Calculated properties

PBE gives EuIr4Si3 (P4/mmm) an incompressibility of 170 GPa.
r2SCAN gives FeCo3 (Pm-3m) an incompressibility of 203 GPa.